Calculated properties

## V₄NiPt₅ in P4/mmm
r2SCAN results
V 3d orbital occupancy per atom: 3.9
vanadium 3d band centre (filled states only, Fermi level at zero): -1.95 eV
Ni 3d orbital occupancy per atom: 8.8
nickel 3d band centre (filled states only, Fermi level at zero): -1.61 eV
Pt 5d orbital occupancy per atom: 8.9
platinum 5d band centre (filled states only, Fermi level at zero): -4.29 eV

## HfTaNb₄ in C2/m
r2SCAN results
spectral width of the hyperbolic regime: 0.00 eV
average interband contribution to Im(ε) in the 800–2500 nm range: 40

## Ce₄CuOS₆ in P6₃mc
r2SCAN results
mean atomic volume: 21.2 Å³ per atom

## In₃O₄F in Cc
r2SCAN results
VB1–VB2 splitting: 0.00 eV

## BaPdAuZn in R3m
r2SCAN results
mean atomic volume: 24.4 Å³ per atom

## Y₂Te₂S in Ibam
r2SCAN+rVV10 results
computed minimum direct band gap with spin-orbit coupling: 0.96 eV

## CsSrNbSe₄ in P2₁/m
r2SCAN+rVV10 results
Cs 5p orbital occupancy per atom: 6.0
occupied Cs 5p band center relative to the valence band maximum: -7.64 eV
Nb 4d orbital occupancy per atom: 4.0
Se 4p orbital occupancy per atom: 4.8
occupied Se 4p band center relative to the valence band maximum: -1.60 eV

## alpha-zinc pyrovanadate in C2/c
r2SCAN + spin-orbit coupling results
energy separation of the spin-split valence bands: 0.00 meV
valence-band spin-splitting coefficient α: 0.00 eV Å
CB spin splitting: 0.00 meV
conduction-band spin-splitting coefficient α: 0.00 eV Å

## Ca4ScZn5 in P4/mmm
r2SCAN results
absorption cross section per unit volume of a small sphere in water from 400 to 700 nm: 29 μm²/μm³
absorption cross section per unit volume of a small sphere in water from 700 to 1350 nm: 7.2 μm²/μm³

## Y₂Au₄ZnSi₃ in P-4m2
r2SCAN results
average Bader charge of Y: 1.80 e
average Bader charge of Au: -1.27 e
average Bader charge of Zn: 0.40 e
average Bader charge of Si: 0.37 e

## Ba₃Sr₂Al₅Sn in P-6m2
r2SCAN results
C11: 60.4 GPa
C12: 22.0 GPa
C13: 21.2 GPa
C33: 59.8 GPa
C44: 21.4 GPa

## yttrium metaborate in Ibam
r2SCAN results
Y 4d orbital occupancy per atom: 1.0
occupied Y 4d band center relative to the valence band maximum: -3.28 eV
B 2p orbital occupancy per atom: 1.1
occupied B 2p band center relative to the valence band maximum: -5.56 eV
O 2p orbital occupancy per atom: 4.9
occupied O 2p band center relative to the valence band maximum: -3.29 eV